crystal & space group & system & method & remark & result \\
\hline
Zr2HfSi3O12 & P2, No. 3 & - & r2SCAN & doubtful & mean electron mass 0.66 electron masses \\
CoCs3F6 & Fm-3m, No. 225 & (110) surface plane, film thickness 10.2 Å & HSE06 & not the ground state; doubtful: the run may have ended in a false, metastable or unconverged electronic or spin state & net moment 0.3 μB per atom \\
NiSb2 & Pnnm & (010) surface, 15.7 Å film & LDA & doubtful: it includes the strain energy of another functional's geometry & surface energy 1.0 J/m² \\
Fe2BaS4 & I4/m, No. 87 & (100) surface plane, film thickness 7.3 Å & r2SCAN & doubtful & density of states within about 0.2 eV of the Fermi level 0.960 states/eV per atom \\